Calculated properties

RaRh2P4 in I4/mmm, (110) slab by r2SCAN => workfunction 2.60 eV